HSE06 on r2SCAN geometries gives an H atom (neighbours Ga at 1.63 Å (which has 3 O), Ga at 1.82 Å (4 O); nearest O at 2.50 and 2.70 Å) at an O vacancy holding one H (charge +1; as H on metal; the missing O was bonded to 3 Ga and 1 Zn; nearest metals Ga at 1.8 Å, Ga at 2.0 Å, Ga at 2.4 Å, Zn at 2.6 Å and Ga at 3.6 Å) in amorphous multicomponent oxide with In, Ga and Zn cations in a mole ratio of 1:4:1 (remark: such values missed their lab check, which had only other elements; a learned potential made the glass) a C_Q(²H) of 0.088 MHz and an asymmetry parameter η of the electric field gradient tensor of 0.20.